## CoPdNi2 (P-6m2)
DFT-PBEsol results
near-Fermi-level density of states (DOS, window half-width ≈ 0.4 eV): 1.226 states/eV per atom
spin polarization near E_F: -65.38 %
maximum site-projected spin moment: 1.819 Bohr magnetons